single B-for-Ru substitution in the uppermost atomic plane of Ru(10-11)
functional: r2SCAN+rVV10 on rescaled rev-vdW-DF2 geometries
remark: the same calculation in rev-vdW-DF2 missed its lab check on pure metals
substitution energy (B taken from gaseous BH3 minus 3/2 H2, Ru returned to solid Ru): -0.85 eV
segregation energy (from the like site 4.4 Å deep, negative if this site is favored): -1.82 eV

clean (100)-oriented TiN surface, tetrakis(dimethylamido)zirconium adsorbed on a full inhibitor layer of aniline (bound by aniline → C6H6N* + ½ H2; 4.5 per nm²), 1.78 nm² periodic slab model
functional: optB88-vdW//r2SCAN+rVV10
remark: not checked against measurements; its electronic state is in doubt
molecular adsorption energy (negative if bound): -0.86 eV